Simulation summary

[r2SCAN ΔSCF on r2SCAN+rVV10 geometries] OH-terminated amorphous InGaZnO4 (6.9 OH nm⁻²), surface Zn atom (bonded to 3 O, and to O of the adsorbate; 3.4 Å below the adsorbate-free surface's top heavy atom) beside the adsorbed product of the step O-Zr(NEtMe)3* + H2O → O-Zr(NEtMe)2(OH)* + HNEtMe (earlier: Zr(NEtMe)4 binds at O-H and loses NEtMe as HNEtMe), at a coverage of 0.86/nm² (remark: its lab check passed, but had no case like this; one small patch, and a learned potential made the glass; the surface is metastable, as it has a lower form; the product may have lower forms): Zn 2p3/2 binding energy shift relative to the substrate peak = 0.02 eV, initial-state term of ΔEB(Zn 2p3/2) relative to the substrate line = -0.06 eV, final-state contribution to the Zn 2p3/2 core-level shift relative to the substrate peak = 0.08 eV
[PBEsol ΔSCF on r2SCAN+rVV10 geometries] hydroxylated wz-ZnO(0001) (5.6 μ-OH nm⁻²), surface Zn atom (bonded to 5 O; 1.2 Å below the adsorbate-free surface's top heavy atom; one of 2 alike) beside reacted H2S (split into SH (on Zn) and H (on O)), at a coverage of 0.92/nm² (remark: its lab check passed, but had no case like this; the slab has an unscreened polarization field; the slab's own field lowers the top's lines by roughly 0.2 eV against the substrate's; other products may be lower): Zn 2p3/2 binding energy shift relative to the substrate peak = 0.16 eV